Simulation summary

At the HSE06 ΔSCF on r2SCAN geometries level, a Ga atom (neighbours O at 1.85, 1.86 and 1.88 Å; H at 1.55 Å; nearest metal Ga at 2.75 Å; 1.55 Å from the defect) at interstitial H (charge -1; as H on metal; nearest metals Ga at 1.5 Å, Ga at 2.5 Å, Ga at 2.8 Å, Ga at 2.9 Å and Ga at 2.9 Å) in non-crystalline Ga-Zn oxide of metal composition Ga:Zn = 5:1 (remark: not checked against measurements; a learned potential made the glass; usually not the lowest form at this charge; includes a lasting rearrangement of the glass; without the cell's charged background, about 0.2 eV higher per unit of positive charge) shows a Ga 2p core-level binding energy shift relative to the Ga average in the defect-free film of -0.35 eV.
According to r2SCAN ΔSCF, a Ga atom (neighbours O at 1.82, 1.87 and 1.90 Å; H at 1.65 Å; nearest metal In at 3.23 Å; 1.65 Å from the defect) at an O vacancy holding two H (charge +2; as one H on metal and a hydroxyl; the missing O was bonded to 2 In, 1 Ga and 1 Zn; nearest metals Zn at 1.8 Å, Ga at 1.9 Å, In at 2.8 Å, In at 2.8 Å and In at 3.2 Å) in amorphous In-Ga-Zn oxide (In:Ga:Zn = 3:2:1) (remark: not checked against measurements; a learned potential made the glass; without the cell's charged background, about 0.2 eV higher per unit of positive charge) has a Ga 2p core-level binding energy shift relative to the Ga average in the defect-free film of 0.30 eV.
According to r2SCAN ΔSCF, a Ga atom (with a share of the trapped electrons; neighbours O at 1.89, 1.90 and 1.92 Å; nearest metal In at 2.66 Å; 1.52 Å from the defect) at an O vacancy (charge 0; the missing O was bonded to 1 In and 2 Ga; nearest metals Ga at 1.5 Å, In at 1.8 Å, Ga at 2.3 Å, Ga at 3.2 Å and Ga at 3.4 Å) in non-crystalline In-Ga oxide of metal composition In:Ga = 1:5 (remark: not checked against measurements; a learned potential made the glass) has a Ga 2p core-level binding energy shift relative to the Ga average in the defect-free film of -0.34 eV.
At the r2SCAN ΔSCF level, a Ga atom (neighbours O at 1.82, 1.85, 1.88 and 1.89 Å; nearest metal Ga at 2.79 Å) in amorphous indium gallium zinc oxide with an atomic ratio of In:Ga:Zn = 2:3:1 (melt-quench model no. 7, without defects) (remark: not checked against measurements; a learned potential made the glass) shows a Ga 2p core-level binding energy shift relative to the Ga average in the defect-free film of -0.46 eV.
At the r2SCAN ΔSCF level, a Ga atom (neighbours O at 1.88, 1.90, 1.98 and 2.01 Å; H at 1.65 Å; nearest metal Ga at 2.95 Å; 1.65 Å from the defect) at an O vacancy holding two H (charge +2; as one H on metal and a hydroxyl; the missing O was bonded to 2 Ga and 1 Zn; nearest metals Zn at 1.7 Å, Ga at 1.8 Å, Ga at 3.1 Å, Ga at 3.3 Å and Ga at 3.3 Å) in non-crystalline Ga-Zn oxide of metal composition Ga:Zn = 2:1 (remark: not checked against measurements; a learned potential made the glass; includes a lasting rearrangement of the glass; without the cell's charged background, about 0.2 eV higher per unit of positive charge) shows a Ga 2p core-level binding energy shift relative to the Ga average in the defect-free film of 0.02 eV.
At the r2SCAN ΔSCF level, substitutional C on the As site paired with an As antisite on the Ga site in gallium arsenide GaAs (charge +1, atom: Ga with 1 C at 2.12 Å and 3 As at 2.50 to 2.52 Å, 2.1 Å from the defect) (remark: such values missed their lab check, which had only other elements; one k-point can split like atoms by about 0.3 eV) shows a Ga 2p XPS chemical shift relative to the defect-free host of 0.26 eV, an initial-state component of the gallium 2p XPS chemical shift, referenced to the defect-free host of 0.20 eV and a final-state relaxation contribution to the Ga 2p BE shift from the perfect-lattice value of 0.06 eV.
At the LAK ΔSCF on r2SCAN geometries level, a Ga atom (with a share of the trapped electrons; neighbours O at 1.80, 1.85 and 1.86 Å; nearest metal In at 2.63 Å; 3.66 Å from the defect) at interstitial H (charge -1; as a hydroxyl; nearest metals In at 2.6 Å, In at 2.6 Å, In at 2.6 Å, Ga at 2.8 Å and In at 2.9 Å) in non-crystalline In-Ga oxide of metal composition In:Ga = 2:1 (remark: not checked against measurements; a learned potential made the glass; it may ionize in a larger cell; metals trap two of the electrons, and in HSE06 such forms are almost never as stable as charge +1; without the cell's charged background, about 0.2 eV higher per unit of positive charge) shows a Ga 2p core-level binding energy shift relative to the Ga average in the defect-free film of -0.64 eV.
According to r2SCAN ΔSCF, a Ga atom (with a share of the trapped electrons; neighbours O at 1.85, 1.86 and 2.13 Å; nearest metal Ga at 2.41 Å; 2.76 Å from the defect) at interstitial H (charge -1; as a hydroxyl; nearest metals Zn at 2.2 Å, Zn at 2.5 Å, Ga at 2.7 Å, Ga at 2.8 Å and Ga at 3.0 Å) in non-crystalline Ga-Zn oxide of metal composition Ga:Zn = 1:1 (remark: not checked against measurements; a learned potential made the glass; metals trap two of the electrons; without the cell's charged background, about 0.2 eV higher per unit of positive charge) has a Ga 2p core-level binding energy shift relative to the Ga average in the defect-free film of -0.70 eV.
According to HSE06 ΔSCF on r2SCAN geometries, a Ga atom (with a share of the trapped electrons; neighbours O at 1.84, 1.90 and 1.93 Å; nearest metal Ga at 2.62 Å; 1.62 Å from the defect) at an O vacancy with one H 2.3 Å away (charge -1; as H on metal; the missing O was bonded to 1 In and 3 Ga; the metals nearest to the vacant site are Ga at 1.6 Å, Ga at 1.7 Å, Ga at 2.3 Å, In at 2.7 Å and Ga at 3.3 Å) in non-crystalline In-Ga oxide of metal composition In:Ga = 1:2 (remark: not checked against measurements; a learned potential made the glass; metals trap two of the electrons, and in HSE06 such forms are almost never as stable as charge +1; without the cell's charged background, about 0.2 eV higher per unit of positive charge) has a Ga 2p core-level binding energy shift relative to the Ga average in the defect-free film of -0.62 eV.
According to HSE06 ΔSCF on r2SCAN geometries, a Ga atom (neighbours O at 1.81, 1.83, 1.91 and 1.95 Å; nearest metal Zn at 2.96 Å; 3.86 Å from the defect) at interstitial H (charge +1; as a hydroxyl; nearest metals Ga at 2.3 Å, Ga at 2.4 Å, Zn at 2.5 Å, Zn at 2.9 Å and Ga at 3.1 Å) in amorphous indium gallium zinc oxide with an atomic ratio of In:Ga:Zn = 1:3:2 (remark: not checked against measurements; a learned potential made the glass; includes a lasting rearrangement of the glass; without the cell's charged background, about 0.2 eV higher per unit of positive charge) has a Ga 2p core-level binding energy shift relative to the Ga average in the defect-free film of 0.40 eV.
At the HSE06 ΔSCF on r2SCAN geometries level, a Ga atom (neighbours O at 1.83, 1.92 and 1.96 Å; H at 1.51 Å; nearest metal Ga at 2.85 Å; 1.51 Å from the defect) at interstitial H (charge -1; as H on metal; nearest metals Ga at 1.5 Å, Ga at 2.4 Å, Ga at 3.1 Å, Ga at 3.2 Å and Ga at 3.3 Å) in non-crystalline Ga2O3 (remark: not checked against measurements; a learned potential made the glass; usually not the lowest form at this charge; without the cell's charged background, about 0.2 eV higher per unit of positive charge) shows a Ga 2p core-level binding energy shift relative to the Ga average in the defect-free film of -0.59 eV.
At the LAK ΔSCF on r2SCAN geometries level, a Ga atom (with a share of the trapped electrons; neighbours O at 1.88, 1.90 and 1.91 Å; nearest metal Zn at 2.42 Å; 4.68 Å from the defect) at interstitial H (charge -1; as a hydroxyl; nearest metals Ga at 2.5 Å, Zn at 2.6 Å, Zn at 2.7 Å, Zn at 2.8 Å and Ga at 2.8 Å) in non-crystalline Ga-Zn oxide of metal composition Ga:Zn = 1:2 (remark: not checked against measurements; a learned potential made the glass; metals trap two of the electrons, and in HSE06 such forms are almost never as stable as charge +1; without the cell's charged background, about 0.2 eV higher per unit of positive charge) shows a Ga 2p core-level binding energy shift relative to the Ga average in the defect-free film of -0.52 eV.
At the r2SCAN ΔSCF level, a Ga atom (with a share of the trapped electrons; neighbours O at 1.86, 1.90 and 1.91 Å; nearest metal Zn at 2.40 Å; 1.45 Å from the defect) at an O vacancy (charge 0; the missing O was bonded to 1 Ga and 3 Zn; nearest metals Ga at 1.4 Å, Zn at 1.7 Å, Zn at 2.0 Å, Zn at 2.3 Å and Zn at 3.4 Å) in non-crystalline Ga-Zn oxide of metal composition Ga:Zn = 1:5 (remark: not checked against measurements; a learned potential made the glass) shows a Ga 2p core-level binding energy shift relative to the Ga average in the defect-free film of -0.60 eV.
According to PBEsol ΔSCF on HSE06 geometries, a Ga atom (bonded to 4 N at 1.87 to 1.99 Å; 3.0 Å from the defect's centre; 1.4 Å into the GaN from the interface at the N face (000-1) of GaN) at a Si dangling bond (backed by three N) (charge 0; spin moment 1 μB; 1.0 Å into the amorphous Si3N4 from the interface at the N face (000-1) of GaN) in a stack of Si3N4 on the polar faces of GaN (remark: atoms' shifts narrowly missed their lab check; one small model of the interface; the mean of any spin-split line) has a Ga 2p CLS vs. the same atom with the defect absent of -0.02 eV.